Calculated properties

LiCd₂GaTe₄ (space group I4̄) by PBEsol => ρ 5.345 g/cm3, average nearest-neighbour interatomic distance 2.685 Å, a-axis length 6.307 Å, lattice constant c 12.69 Å, average Te-site bond length (4 nearest neighbors) 2.738 Å
SrZn₇O₈ (space group P3m1) by r2SCAN => ρ 5.452 g/cm3, average nearest-neighbour interatomic distance 1.990 Å, a-axis length 6.669 Å, lattice constant c 5.324 Å, average Sr-site bond length (4 nearest neighbors) 2.321 Å